1. AlN, Co replacing Al (Co_Al), charge 0, spin 2, about Cs symmetry, nucleus: Al with 4 N at 1.89 to 1.90 Å, 3.11 Å from the atom with the most spin, mean of 2 alike: PBEsol on HSE06 geometries (remark: not a gapped ground state in this method; the sign means little, as η is near 1) quadrupole coupling eQVzz/h of ²⁷Al 1.30 MHz
2. alpha-Al2O3 (R-3c), C on Al's site next to La on Al's site, charge -2, spin 1/2, about C1 symmetry, nucleus: Al with 6 O at 1.78 to 2.05 Å, 2.8 Å from the atom with the most spin: r2SCAN on HSE06 geometries quadrupole coupling eQVzz/h of ²⁷Al -4.62 MHz, net spin on the atom (in its Voronoi cell) 0.011 electrons